WC-type ruthenium monoboride(11-22) | r2SCAN | electron work function 4.37 eV
Ti2Rh in I4/mmm, (101) surface | PBE | electron work function 3.31 eV
PrFeSi3 in I4mm, (100) surface | r2SCAN | electron work function 3.66 eV
KZr2TeS3(001) in No. 139 | r2SCAN+rVV10 | electron work function 4.78 eV
Ba2Pd2In(121) in No. 71 | r2SCAN | electron work function 2.65 eV
Ba2LaRh3Si3(001) in No. 59 | r2SCAN+rVV10 | electron work function 2.51 eV
CeRh(111) in No. 63 | PBE | electron work function 3.22 eV
B2 HfPt(211) in No. 221 | PBE | electron work function 3.82 eV